Calculations on the IrO$_{2}$/6H-SiC(0001) metal-semiconductor junction with DFT (r2SCAN) yield an interfacial energy per unit area (γ$_{int}$) of -3.55 J/m².

Calculations on the Ni$_{2}$Si/ZnS(110) metal-semiconductor junction with DFT (r2SCAN) yield an interfacial energy per unit area (γ$_{int}$) of 1.26 J/m².

With DFT (r2SCAN), we obtain for Zn on O-terminated diamond(110) an interfacial energy per unit area (γ$_{int}$) of 0.57 J/m².

Calculations on Pd2Si on AlP(110) with DFT (r2SCAN) yield an interfacial energy per unit area (γ$_{int}$) of 1.14 J/m².

Calculations on TiPt3 on ZnO(10-10) with DFT (r2SCAN) yield an interfacial energy per unit area (γ$_{int}$) of 0.61 J/m².

With DFT (r2SCAN), we obtain for the ScPt/AlN(10$\bar{1}$0) metal-semiconductor junction an interfacial energy per unit area (γ$_{int}$) of 1.33 J/m².

Calculations on the ZrGe$_{2}$/ZnO(000$\bar{1}$) metal-semiconductor junction with DFT (r2SCAN) yield an interfacial energy per unit area (γ$_{int}$) of -2.49 J/m².

Calculations on the TiSi/Ga$_{2}$AsSb(110) metal-semiconductor junction with DFT (r2SCAN) yield an interfacial energy per unit area (γ$_{int}$) of 1.01 J/m².

With DFT (r2SCAN), we obtain for TaNi3 on ZnO(10-10) an interfacial energy per unit area (γ$_{int}$) of 1.27 J/m².

Calculations on Mg3La on α-Ga2O3(11-20) with DFT (r2SCAN) yield an interfacial energy per unit area (γ$_{int}$) of -5.85 J/m².

Calculations on the LaRu$_{2}$/AlSb(110) metal-semiconductor junction with DFT (r2SCAN) yield an interfacial energy per unit area (γ$_{int}$) of -0.53 J/m².

Calculations on Ti3SiC2 on AlGaAs2(001) with DFT (r2SCAN) yield an interfacial energy per unit area (γ$_{int}$) of -0.61 J/m².

With DFT (r2SCAN), we obtain for the V$_{3}$Sn/SiGe(110) metal-semiconductor junction an interfacial energy per unit area (γ$_{int}$) of 0.15 J/m².

Calculations on the PtGe$_{2}$/H-terminated diamond(001) metal-semiconductor junction with DFT (r2SCAN) yield an interfacial energy per unit area (γ$_{int}$) of 1.56 J/m².

Calculations on the Ag$_{3}$Sb/GaN(000$\bar{1}$) metal-semiconductor junction with DFT (r2SCAN) yield an interfacial energy per unit area (γ$_{int}$) of 1.45 J/m².

With DFT (r2SCAN), we obtain for the Ti$_{2}$N/AlGaN$_{2}$(10$\bar{1}$0) metal-semiconductor junction an interfacial energy per unit area (γ$_{int}$) of -1.39 J/m².

Calculations on PtTe2 on GaP(110) with DFT (r2SCAN) yield an interfacial energy per unit area (γ$_{int}$) of 0.46 J/m².

Calculations on YIr on c-BN(001) with DFT (r2SCAN) yield an interfacial energy per unit area (γ$_{int}$) of 2.67 J/m².

Calculations on the C$_{49}$-TiSi$_{2}$/Ge(001) metal-semiconductor junction with DFT (r2SCAN) yield an interfacial energy per unit area (γ$_{int}$) of 0.81 J/m².

With DFT (r2SCAN), we obtain for the TiN/ZnO(10$\bar{1}$0) metal-semiconductor junction an interfacial energy per unit area (γ$_{int}$) of -0.11 J/m².

With DFT (r2SCAN), we obtain for the TiOs/β-Ga$_{2}$O$_{3}$(010) metal-semiconductor junction an interfacial energy per unit area (γ$_{int}$) of -0.98 J/m².

Calculations on the ScSi/Si(001) metal-semiconductor junction, with interfacial Ag with DFT (r2SCAN) yield an interfacial energy per unit area (γ$_{int}$) of 1.08 J/m².

With DFT (r2SCAN), we obtain for the WN/β-Ga$_{2}$O$_{3}$(010) metal-semiconductor junction an interfacial energy per unit area (γ$_{int}$) of 0.53 J/m².

With DFT (r2SCAN), we obtain for the LaZn/c-BN(110) metal-semiconductor junction an interfacial energy per unit area (γ$_{int}$) of 2.32 J/m².